DFT results

With HSE06 on r2SCAN geometries, we obtain for a Ga atom (bonded to 4 O; 2.73 Å from the defect) at an O vacancy (charge +2; the missing O was bonded to 1 In and 2 Ga; nearest metals Ga at 2.4 Å, Zn at 2.7 Å, Ga at 2.7 Å, In at 2.8 Å and Zn at 2.8 Å) in amorphous InGaZnO4 (cooled at 3 K/ps) (remark: such values missed their lab check; a learned potential made the glass) a ⁷¹Ga quadrupole coupling C_Q (eQV_zz/h) of 19.7 MHz.